{"compound": "F-terminated Ge(110) (one F per surface Ge atom)", "system": "etch step (*Ge)GeF3 + HF(g) → *GeH + GeF4(g) (HF breaking the last Ge-Ge back bond; once the site has reacted with 2 F2), in-plane cell area of 1.36 nm²", "method": "r2SCAN+rVV10", "remark": "this method missed its lab check on barriers", "activation barrier (from the adsorbed state) [eV]": 1.97, "transition-state energy (relative to the separated reactants) [eV]": 1.71}
{"compound": "(0001) face of beta-Si3N4 carrying 6.0 NH2 and 6.0 NH groups per square nanometer", "system": "etch step (*N)SiF3 + Cl2(g) → *NCl + SiClF3(g) (Cl2 breaking the last Si-N back bond; once the site has reacted with 2 HF; the site also has a dative bond), in-plane cell area of 1.50 nm²", "method": "RPBE//r2SCAN+rVV10", "remark": "r2SCAN+rVV10 missed its lab check on barriers; a higher saddle may lie on the way; a lower path may exist; other bonds change too; the reference surface relaxed to a lower form", "activation barrier (from the adsorbed state) [eV]": 1.44, "transition-state energy (relative to the separated reactants) [eV]": 1.48, "overall barrier (largest rise from any state to a later one, desorption included) [eV]": 1.48}
{"compound": "α-cristobalite SiO2(101) at a hydroxyl coverage of 4.9 nm⁻² (one OH per silanol Si)", "system": "reaction Si-O-H* + AlMe3 → Si-O-AlMe2* + CH4 (next cycle's ligand exchange; following O-H* + SiCl4 → O-SiCl3* + HCl and then O-SiCl3* + H2O → O-SiCl2(OH)* + HCl and then O-SiCl2(OH)* + H2O → O-SiCl(OH)2* + HCl and then O-SiCl(OH)2* + H2O → O-Si(OH)3* + HCl; the grafted Si is bonded to one O of the surface), simulation cell of area 1.63 nm²", "method": "RPBE//r2SCAN+rVV10", "remark": "r2SCAN+rVV10 missed its lab check on barriers", "activation barrier (from the adsorbed state) [eV]": 0.39, "transition-state energy (relative to the separated reactants) [eV]": 0.09, "reverse barrier (from the adsorbed products) [eV]": 1.52}
{"compound": "bare bixbyite In2O3(111)", "system": "ligand transfer O* + CF4 → O-CF3* + F*, which hands F to a top In atom (originally bonded to 5 O), 1.78 nm² cell", "method": "RPBE//r2SCAN+rVV10", "remark": "not checked against measurements; the ligand ends on another atom", "activation barrier (from the adsorbed state) [eV]": 2.59, "transition-state energy (relative to the separated reactants) [eV]": 2.80, "reverse barrier [eV]": 3.88, "overall barrier (largest rise from any state to a later one) [eV]": 2.80}